{"formula": "magnesium solute at the Σ9 (114)[1-10] coincidence-site-lattice symmetric tilt boundary in bcc molybdenum", "case": "one solute atom per 0.84 nm²", "xc": "RPBE", "remark": "only its sign in r2SCAN was checked against measurements", "Rice-Wang ΔW_sep per solute, no solute migration to a better surface site after cleavage (< 0 embrittling) [eV]": -0.67}
{"formula": "ligand substitution [Al(H2O)6]³⁺ + C2H4NO2⁻ → [Al(C2H4NO2)(H2O)4]²⁺ + 2 H2O in water", "case": "ligand, in any protonation state: acetohydroxamate", "xc": "LC-ωPBE-D3(BJ)/SMD//B3LYP-D4 with no outer waters", "remark": "the same calculation in ωB97M-V/SMD missed its lab check; the method's mean absolute error on like measurements is 8.8 log units", "common logarithm of the equilibrium binding constant at 25 °C": 26.6}
{"formula": "loss of one I atom from adsorbed SiHI2 to the surface, forming SiHI* and I*, on Si-terminated NbSi2(10-12)", "xc": "RPBE//rev-vdW-DF2", "remark": "not checked against measurements", "energy of reaction with all species adsorbed separately [eV]": -0.79}
{"formula": "loss of one O atom from adsorbed CH3C(O)CHC(CH2)O to the Al/Ir-terminated IrAl(110) surface, leaving CH3C(O)CHCCH2* and O*", "xc": "harmonic transition-state theory on rev-vdW-DF2", "remark": "this method missed its lab check on barriers", "lg(k_fwd/s⁻¹) at 200 °C": 2.9, "lg(k_fwd/s⁻¹) at 300 °C": 4.7, "lg(k_fwd/s⁻¹) at 400 °C": 5.9, "base-10 logarithm of the per-site reverse rate constant in s⁻¹ at 300 °C and unit coverages": 3.6}
{"formula": "gas-phase dissociative electron attachment e⁻ + GeMeF → GeMe + F⁻", "xc": "B2GP-PLYP-D3(BJ)//ωB97X-D3(BJ)", "remark": "not checked against measurements", "thermochemical onset at 0 K [eV]": 2.08}
{"formula": "Cu2O(100) with 5.6 bridging OH per nm² (a model of copper's native oxide)", "case": "reaction O-H* + MoCp2H2 → O-MoH2(C5H5)* + CpH (with that O pulled off the surface; MoCp2H2 = bis(cyclopentadienyl)dihydridomolybdenum), 1.43 nm² cell", "xc": "optB88-vdW//r2SCAN+rVV10", "remark": "not checked against measurements; other bonds change too", "reaction energy to the adsorbed products, relative to the separated reactants [eV]": -0.13, "E(separated products) − E(separated reactants) [eV]": -0.03, "desorption energy of the gaseous by-product [eV]": 0.10}
{"formula": "TiSi2 (titanium disilicide)", "sg": "Fddd, No. 70", "case": "interstitial tantalum atom", "xc": "r2SCAN", "remark": "not checked against measurements; a lower, disordered structure isn't counted; it pushes an atom of Ti off its site", "solution energy of Ta relative to bulk Ta [eV]": 2.75}
{"formula": "breakup of free C2F5I⁺ into the CF3⁺ fragment ion and its neutral partner CF2I", "case": "parent molecule: pentafluoroiodoethane", "xc": "ωB97M-V//ωB97X-D3(BJ)", "remark": "not checked against measurements", "0 K dissociation energy [eV]": 2.72}
{"formula": "Al(N(CH3)2)2(CH3O) adsorbed on Al-terminated Al3Ta(110)", "xc": "detailed balance with unit sticking on RPBE//rev-vdW-DF2", "remark": "the same calculation in rev-vdW-DF2 missed its lab check on binding energies", "common logarithm of the desorption rate coefficient k_des in s⁻¹ at 200 °C": 4.0, "common logarithm of the desorption rate coefficient k_des in s⁻¹ at 300 °C": 7.0, "common logarithm of the desorption rate coefficient k_des in s⁻¹ at 400 °C": 9.1}
{"formula": "the reaction Co(PF2)(PF3)* → Co(PF3)* + PF2* on Al/Co-terminated CoAl(110)", "xc": "harmonic transition-state theory on rev-vdW-DF2", "remark": "this method missed its lab check on barriers; an earlier saddle may be higher", "lg(k_fwd/s⁻¹) at 200 °C": 5.1, "lg(k_fwd/s⁻¹) at 300 °C": 6.4, "lg(k_fwd/s⁻¹) at 400 °C": 7.4, "base-10 logarithm of the per-site reverse rate constant in s⁻¹ at 300 °C and unit coverages": 6.1}
{"formula": "amorphous SiO2 structure of typical density obtained via bond-switching moves", "case": "reaction Si-O + HF → Si-F + H-O of one molecule with one Si-O bond, at one 1.62 Å bond picked as typical, with the attacked Si bonded to 4 O, and the leaving O to 2 Si at an angle of 157° to the bond", "xc": "r2SCAN+rVV10", "remark": "the glass is a bond-switching model", "ΔE_ZPE (free gas + empty glass → pre-reactive complex) [eV]": 0.07, "ZPE(TS) − ZPE(free gas) − ZPE(empty glass) [eV]": 0.01, "ZPVE contribution to the reaction energy ΔE_r (w.r.t. the gas-phase reactant and guest-free glass) [eV]": 0.11}
{"formula": "amorphous In-Ga-Zn oxide (In:Ga:Zn = 1:3:6)", "case": "O vacancy (charge +1; the missing O was bonded to 3 In and 1 Zn; nearest metals In at 2.3 Å, Zn at 2.5 Å, In at 2.5 Å, In at 2.6 Å and In at 3.0 Å)", "xc": "HSE06 on r2SCAN geometries", "remark": "not checked against measurements; a learned potential made the glass; it may ionize in a larger cell; this form is never the stable one in HSE06", "square root of the second central moment of the full EPR spectrum due to In, Ga and H hyperfine interactions [mT]": 347.9, "square root of the second central moment of the full EPR spectrum due to In, Ga and H hyperfine interactions without the nucleus contributing most [mT]": 46.7, "normalized participation ratio of the spin density (~150-atom cell)": 0.057}
{"formula": "aqueous equilibrium [Fe(C2H7NO)(H2O)5]³⁺ ⇌ [Fe(C2H6NO)(H2O)4]²⁺ + H2O + H⁺", "case": "ligand, in any protonation state: ethanolamine", "xc": "r2SCAN-D4/SMD//B3LYP-D4 with no outer waters and a literature proton hydration energy", "remark": "the same calculation in ωB97M-V/SMD missed its lab check; the method's mean absolute error on like measurements is 4.0 log units", "acid dissociation exponent at 25 °C": -1.2}
{"formula": "(Mg, Si)-codoped w-AlN with Mg on 8.33% and Si on 8.33% of cation sites", "case": "(0001) film at -1% biaxial strain, one quasi-random Al40Mg4Si4N48 cell", "xc": "r2SCAN+rVV10", "mean basal-plane Born effective charge of N (⊥ c) [e]": -2.52, "mean transverse (Born) effective charge Z*_T of N for displacement and polarization along c [e]": -2.66}
{"formula": "rearranged NH2/NH-terminated amorphous Si3N4 after adsorption of 0.9 HF/nm²", "case": "1.16 nm² cell", "xc": "r2SCAN+rVV10", "remark": "a rebuilt layer, which a real surface needn't reach; from a provisional projection; one patch of a glass that a learned potential made", "mean ICOHP in the starting surface of the nitrogen–silicon back bonds that remain intact, surface N subsequently bonded to 1 added H [eV]": -8.20, "average N-Si back-bond ICOHP after surface modification (unbroken bonds, surface N with 1 added H) [eV]": -8.57}
{"formula": "O interstitial in amorphous InGaZnO4 (cooling rate 270 K/ps)", "case": "at a site where it rests at charge 0 as a peroxide ion, with O bonded to Zn at 1.94 Å, Zn at 1.98 Å, and O bonded to Zn at 1.93 Å, In at 2.15 Å, Fermi level at the conduction band minimum, against ½O2", "xc": "HSE06 (relaxed in HSE06)", "remark": "a learned potential made the glass; not checked against measurements, and a related check on crystals missed; one site in one model", "charged-state formation energy (q = 0) [eV]": 1.08, "charged-state formation energy (q = -1) [eV]": 0.39, "charged-state formation energy (q = -2) [eV]": -0.38}
{"formula": "the gas-phase reaction PhEt → cyclo[C(CH2)CHCHCHCHCH] + CH3", "case": "PhEt: ethylbenzene", "xc": "ωB97M(2)//PBE0-D3(BJ)", "reaction enthalpy at 298 K [kJ/mol]": 333.6}
{"formula": "gaseous C6HF5⁺", "case": "doublet, cation of: pentafluorobenzene", "xc": "ωB97X-D3(BJ)", "shortest C–F bond length [angstrom]": 1.294, "max. C-F bond distance [angstrom]": 1.309, "shortest bond distance r(C–C) [angstrom]": 1.378, "longest C–C bond distance [angstrom]": 1.450, "bond length r(C-H) [angstrom]": 1.083}
{"formula": "vacancy of Sb beside a vacancy of Sb in free-standing monolayer antimonene (buckled honeycomb)", "xc": "rev-vdW-DF2", "remark": "depends on the cell's size; not checked against measurements", "neutral defect formation energy relative to bulk Sb [eV]": 1.47, "formation energy when neutral (with Sb from the monolayer itself) [eV]": 1.87}
{"formula": "GaN (P63mc) at a doping level of 1.2×10²¹ cm⁻³ (2.78% substitution of Ga by Zn)", "case": "periodic array of neutral dopants, at the undoped r2SCAN lattice, no spin-orbit coupling", "xc": "r2SCAN", "remark": "the same calculation in HSE06 missed its lab check", "computed doping-induced band gap change between the host-like band edges [eV]": -0.082}
{"formula": "single Ir adatom at a B-type step on Ir(111) with 50% Sb in the edge row, at every other site", "xc": "r2SCAN+rVV10", "remark": "the adatom is metastable, as it's lower once it enters or rearranges the surface; the added element's arrangement is assumed", "distance to the nearest Ir atom at the step's foot [angstrom]": 2.51, "q_Bader at the step foot [e]": -0.16, "magnitude of the Hirshfeld spin moment at the step's foot [Bohr magnetons]": 0.14}
{"formula": "polar orthorhombic (Pca21) HfO2 with Y on 6.25% of the cation sites, Sc on 6.25% of the cation sites and compensating vacancies on 3.12% of the O sites", "case": "stress-free, one quasi-random Hf28Y2Sc2O62 cell, uniform polarization reversal through the tetragonal structure", "xc": "HSE06 on r2SCAN+rVV10 geometries", "computed band-gap energy (at the transition state) [eV]": 5.71}
{"formula": "shorted metal/Al0.67Sc0.33N/metal structure ((0001)-oriented wurtzite film, Ru(0001) electrodes)", "case": "8 cation planes thick, ordered alloy with zigzag chains of the rarer cation, hcp Ru strained to fit the film, abrupt single-domain model", "xc": "PBEsol on r2SCAN+rVV10 geometries", "remark": "the same calculation in r2SCAN+rVV10 missed its lab check; includes any change in the interface's bonding", "ferroelectric modulation of the electron barrier height (polarisation away from minus towards the electrode) [eV]": -0.30}
{"formula": "Al2O3 film on the Ge(001) substrate", "case": "Al atom (bonded to 5 O at 1.80 to 2.18 Å; 6.0 Å into the amorphous Al2O3 from the interface) in a stack", "xc": "PBEsol ΔSCF on HSE06 geometries", "remark": "atoms' shifts narrowly missed their lab check; one small model of the interface; the frozen core made Al's shifts 12% off in test molecules", "ΔE_B(Al 2p) referenced to the average line position inside the a-Al2O3 layer [eV]": 0.37, "initial-state ΔBE(Al 2p) vs. mean line in the a-Al2O3 interior [eV]": 0.36, "core-hole screening contribution to the Al 2p shift with respect to the average line in the interior of the amorphous Al2O3 [eV]": 0.01}
{"formula": "the gas-phase dissociative electron attachment e⁻ + AlMe(NMe3) → Al(NMe3) + CH3⁻", "xc": "B2GP-PLYP-D3(BJ)//ωB97X-D3(BJ)", "remark": "not checked against measurements", "thermochemical onset at 0 K [eV]": 2.93}
{"formula": "gaseous Bi(NMe2)2", "xc": "PBE0-D3(BJ)", "Bi-N bond length (central atom to ligand) [angstrom]": 2.128, "IAO charge on the central Bi [e]": 0.65, "net atomic charge of the central bismuth atom by Bader partitioning [e]": 0.93}
{"formula": "gas-phase reaction Co(CO)2(NO)(OH2) → Co(CO)(NO)(OH2) + CO", "xc": "a collision-limit estimate on ωB97M-V//PBE0-D3(BJ)", "remark": "not checked against measurements; the functionals disagree widely; spin-contaminated", "upper bound on log10(k∞/s⁻¹) at 200 °C": 7.3, "upper bound on log10(k∞/s⁻¹) at 300 °C": 9.2, "upper bound on log10(k∞/s⁻¹) at 400 °C": 10.5}
{"formula": "fluorinated wurtzite ZnO(10-10) with 11.9 F/nm²", "case": "reaction Zn* + pyridine(g) → Zn(py)* (py = pyridine) at a top Zn atom (originally bonded to 4 F and 1 O), 1.34 nm² cell", "xc": "ωB97M-V//r2SCAN+rVV10", "remark": "not checked against measurements; a state may be metastable; the surface is metastable, as it has a lower form", "energy of reaction for ligand uptake [eV]": -1.31}
{"formula": "Al", "sg": "Fm-3m", "case": "O-O pair (interstitial O), 108-site supercell", "xc": "r2SCAN", "O–O interatomic distance (most energetically favourable geometry identified) [angstrom]": 2.68}
{"formula": "Ru(C2H5)* → Ru(CH3CH)* + H* on Ru(10-15)", "xc": "rev-vdW-DF2", "C-H separation at the saddle point for the dissociating bond [angstrom]": 1.62, "imaginary frequency of the transition state (magnitude, rigid slab) [1/cm]": 780, "net adsorbate charge at the transition state from Bader analysis [e]": -0.23, "ZPE difference between transition state and initial state [eV]": -0.11}
{"formula": "clean Si(001)-(2×1) with the top three layers replaced by Ge", "case": "reaction SiH2Cl2(g) → SiH2Cl* + Cl* (dissociative adsorption; the two halves go to facing atoms of two dimer rows) at whichever two nearby dimer atoms give the lowest path (bare Ge and bare Ge), 2.36 nm² cell", "xc": "r2SCAN+rVV10", "remark": "this method missed its lab check on barriers; no saddle was found; the barrier from the intact adsorbed state is unknown", "reaction barrier referenced to the starting point of the path [eV]": 0.00}
{"formula": "hydroxylated monoclinic ZrO2(-111) facet bearing 4.5 bridging OH groups per square nanometer", "case": "HfCl4 adsorbed on a full inhibitor layer of aniline (bound by aniline + OH* → C6H6N* + H2O; 2.3 per nm²), 1.33 nm² cell", "xc": "HSE06-D3(BJ)//r2SCAN+rVV10", "remark": "not checked against measurements; includes a rearrangement of the surface", "molecular adsorption energy (negative if bound) [eV]": -1.93}